DFT results

Q: What does HSE06 hybrid DFT give for Fe₄RuHf in F4̄3m, No. 216?
A: The average volume per atom is 14.1 Å3/atom.

Task: estimate the r2SCAN meta-GGA result for LiSr₂Si in Amm2, No. 38.
Answer: average volume per atom 31.7 Å3/atom

Q: What does HSE06 hybrid DFT give for Ga₂Ru in Fddd, No. 70 ((100) in-plane biaxial strain of +1%)?
A: The average volume per atom is 14.1 Å3/atom.

Task: estimate the HSE06 hybrid DFT result for Ca₆SeS₄ in C2/m, No. 12.
Answer: average volume per atom 25.6 Å3/atom